DFT results

1. gas-phase dissociative ionization e⁻ + Ir(Me-amd)2 → Ir(Me-amd)⁺ + Me-amd + 2 e⁻, Me-amd: N,N'-dimethylacetamidinato: PBE0-D3(BJ)//ωB97X-D3(BJ) (remark: not checked against measurements) thermodynamic energy threshold E_thr at 0 K 10.97 eV
2. the gas-phase ion-pair formation e⁻ + CCl2BrI → CClBrI⁺ + Cl⁻ + e⁻: PBE0-D3(BJ)//ωB97X-D3(BJ) (remark: not checked against measurements) thermodynamic energy threshold E_thr at 0 K 7.01 eV
3. gas-phase reaction e + Sn(SH) → Sn⁺ + SH + 2e: PBE0-D3(BJ)//ωB97X-D3(BJ) (remark: not checked against measurements) thermodynamic energy threshold E_thr at 0 K 10.17 eV
4. gas-phase ion-pair formation e⁻ + ZrCl3(StBu) → ZrCl2(StBu)⁺ + Cl⁻ + e⁻: ωB97M-V//ωB97X-D3(BJ) (remark: not checked against measurements) thermodynamic energy threshold E_thr at 0 K 7.99 eV
5. the gas-phase ion-pair formation e⁻ + GaMeBr2 → GaMeBr⁺ + Br⁻ + e⁻: PBE0-D3(BJ)//ωB97X-D3(BJ) (remark: not checked against measurements) thermodynamic energy threshold E_thr at 0 K 7.36 eV
6. dissociative electron capture by Sb(OH)3 in the gas phase giving Sb(OH)2 + OH⁻: CCSD(T)//ωB97X-D3(BJ) (remark: not checked against measurements) thermodynamic energy threshold E_thr at 0 K 2.14 eV
7. gas-phase dissociative electron attachment e⁻ + Ir(C4H6) → Ir⁻ + 1,3-C4H6, ligand: butadiene: B2GP-PLYP-D3(BJ)//ωB97X-D3(BJ) (remark: not checked against measurements) thermodynamic energy threshold E_thr at 0 K 0.87 eV
8. gas-phase dissociative ionization e⁻ + TiCl3(OtBu) → TiCl2(OtBu) + Cl⁺ + 2 e⁻: ωB97M-V//ωB97X-D3(BJ) (remark: not checked against measurements) thermodynamic energy threshold E_thr at 0 K 16.82 eV
9. gas-phase ion-pair production with cation rearrangement (e⁻ + WH3 → WH2⁺ + H⁻ + e⁻): r2SCAN-D4//ωB97X-D3(BJ) (remark: not checked against measurements) thermodynamic energy threshold E_thr at 0 K 10.63 eV
10. the gas-phase dissociative electron attachment e⁻ + Ni(CO)2(N2) → Ni(CO)(N2)⁻ + CO: B2GP-PLYP-D3(BJ)//ωB97X-D3(BJ) (remark: not checked against measurements; the double hybrid and the other functionals disagree; spin-contaminated) thermodynamic energy threshold E_thr at 0 K 3.24 eV
11. dissociative ionization of gaseous C2F5COF into CF3CFCFO + F⁺ + 2 e⁻ by electron impact, parent molecule: pentafluoropropionyl fluoride: B2GP-PLYP-D3(BJ)//ωB97X-D3(BJ) (remark: this method's mean absolute error is over its lab check's limit) thermodynamic energy threshold E_thr at 0 K 21.89 eV
12. gas-phase DEA channel MoF4(NH2) + e⁻ → MoF4⁻ + NH2: ωB97M-V//ωB97X-D3(BJ) (remark: not checked against measurements) thermodynamic energy threshold E_thr at 0 K 0.48 eV
13. gas-phase DEA channel SiCl2(CO) + e⁻ → SiCl2⁻ + CO: r2SCAN-D4//ωB97X-D3(BJ) (remark: not checked against measurements) thermodynamic energy threshold E_thr at 0 K -1.27 eV
14. formation of the HfF3(OH2)⁺/F⁻ ion pair in electron collisions with free HfF4(OH2) molecules: B2GP-PLYP-D3(BJ)//ωB97X-D3(BJ) (remark: not checked against measurements) thermodynamic energy threshold E_thr at 0 K 9.78 eV
15. dissociative attachment process e + AlH(NCO) → H + Al(NCO)⁻ in the gas phase: B2GP-PLYP-D3(BJ)//ωB97X-D3(BJ) (remark: not checked against measurements) thermodynamic energy threshold E_thr at 0 K 1.35 eV
16. gas-phase dissociative electron attachment e⁻ + InMe2Br → InMe2⁻ + Br: CCSD(T)//ωB97X-D3(BJ) (remark: not checked against measurements) thermodynamic energy threshold E_thr at 0 K 2.48 eV
17. electron-induced cleavage of a free Sb(SiH3)2 molecule into neutral Sb(SiH3), the SiH3⁺ fragment ion and 2 outgoing electrons: CCSD(T)//ωB97X-D3(BJ) (remark: not checked against measurements) thermodynamic energy threshold E_thr at 0 K 10.37 eV
18. gas-phase dissociative ionization e⁻ + TaO(OMe)3 → Ta(OMe)3⁺ + O + 2 e⁻: B2GP-PLYP-D3(BJ)//ωB97X-D3(BJ) (remark: not checked against measurements) thermodynamic energy threshold E_thr at 0 K 13.64 eV
19. gas-phase DEA channel PtBr(CO)2 + e⁻ → PtBr(CO)⁻ + CO: B2GP-PLYP-D3(BJ)//ωB97X-D3(BJ) (remark: not checked against measurements) thermodynamic energy threshold E_thr at 0 K -2.68 eV
20. gas-phase electron–SbHF2 collision process yielding the SbHF⁺ fragment ion, a neutral F atom and 2 free electrons: ωB97M-V//ωB97X-D3(BJ) (remark: not checked against measurements) thermodynamic energy threshold E_thr at 0 K 13.27 eV
21. reaction HSCH2CH2SH(g) + e⁻ → HSCH2CH2S(g) + H⁻(g), parent molecule: 1,2-ethanedithiol: PBE0-D3(BJ)//ωB97X-D3(BJ) (remark: not checked against measurements) thermodynamic energy threshold E_thr at 0 K 2.98 eV
22. gas-phase dissociative ionization e⁻ + ZnEt(NMe2) → ZnEt⁺ + NMe2 + 2 e⁻: ωB97M-V//ωB97X-D3(BJ) (remark: not checked against measurements) thermodynamic energy threshold E_thr at 0 K 9.87 eV
23. gas-phase dissociative electron attachment e⁻ + Nb(O)Me2 → Nb(O)Me⁻ + CH3: ωB97M-V//ωB97X-D3(BJ) (remark: not checked against measurements; a ground state's spin is unsure) thermodynamic energy threshold E_thr at 0 K 2.01 eV
24. the gas-phase dissociative electron attachment e⁻ + SiF3(OEt) → SiF2(OEt) + F⁻: B2GP-PLYP-D3(BJ)//ωB97X-D3(BJ) (remark: not checked against measurements) thermodynamic energy threshold E_thr at 0 K 3.62 eV